First-principles data

compound, space group, theory, result, measured
NiCu2GeP4, P1, r2SCAN+rVV10, magnetic moment 0.00 Bohr magnetons per atom, -
AlGaBN₃, P2₁, r²SCAN, ΔEf -1.16 eV per atom, -
Tm₈Te, P6̄2m, r²SCAN, B0 50 GPa, -
GeSb₄Te₄, P3̄m1, r2SCAN+D4, magnetic moment 0.00 Bohr magnetons per atom, -
TaTiC, P3m1, r²SCAN, V/N 13.4 A^3/atom, -
ZrMnGeN₃, P1, r²SCAN, density 6.06 g/cm^3; energy above the convex hull of competing phases 85 meV atom⁻¹; atomisation energy per atom 5.39 eV per atom; Fermi-level density of states 0.13 per eV per atom, -
BeMgTe₂, I4̄2d, "diffusion Monte Carlo on cohesion (with LDA's fixed nodes, against r2SCAN+rVV10)", change in cohesive energy on going from DFT to diffusion QMC -0.15 eV per atom, -
RbB4CN3, P-6m2, r2SCAN+rVV10, magnetic moment 0.00 Bohr magnetons per atom, -
YHfGe2N5, Pnma, r²SCAN, ΔEf -0.95 eV per atom, -
cementite-type Pd₃Si, -, the RPA on formation and cohesion (on r2SCAN's orbitals), RPA-calculated E_form -0.58 eV per atom; RPA atomization energy per atom 4.37 eV per atom, formation enthalpy -252.3 kJ/mol
Cr₂CdTe₄, Fd3̄m, r2SCAN+rVV10, magnetic moment 0.86 Bohr magnetons per atom, -
Bi₆Mn₂CrCa₁₅N₆, P4/mmm, r2SCAN+rVV10, ΔEf -1.10 eV per atom, -